Simulation summary

DFT (PBEsol) gives hafnium tin oxide (HfSnO4) (space group R-3m) (at 8 GPa) a ΔH relative to I41/a of 61.63 meV per atom.